Computed values

We ran DFT-PBEsol on a kink in the [1-11]-directed step bounding the (110) terrace of cubic W (tungsten) (space group Im-3m, no. 229) (using the kinked (15 10 -3) surface without reconstruction, kink separation 10.0 Å, terraces of width 8.8 Å) and found that its drop in kink creation energy on geometry optimisation is 46 meV and its broken-bond count per kink (kinked minus straight step, neighbour cut-off 3.28 Å) is 0.67.